Formula & Space group & System & Functional & Remark & Total net spin on aluminum atoms [electrons] & Total net spin on nitrogen atoms [electrons] & Total net spin on oxygen atoms [electrons] \\
\hline
alpha-Al2O3 & R-3c & interstitial N, charge +2, spin 1/2, about C1 symmetry & DD-PBE0 on HSE06 geometries & a lower, rearranged state exists & 0.02 & 0.70 & 0.28 \\